Y2Pd6P3 [P31m], As substituting for P, 1 in 9
functional: r2SCAN-L
substitution energy E_sub: 0.43 eV